Calculated properties

compound  symmetry  method  calculated E_gap [eV]
Hg₄Zn₃BeSe₈  P4̄  evGW0  1.4
Bi₇As₉O₂₄  P1  HSE  3.8
Mg₂V₂O₇  C2/m  HSE  4.0
RbF·H₂O  Pmma  r²SCAN  5.9
Ag₁₄In₇Ga₆IrO₂₈  P3̄  r²SCANh  1.1
Ge₂Si₁₇  R3  DD-RSH-CAM with spin-orbit coupling  1.0
Hf2SiAs3  P-4m2  r²SCAN  0.0
Fe₃Sn  R3̄m  r²SCAN  0.0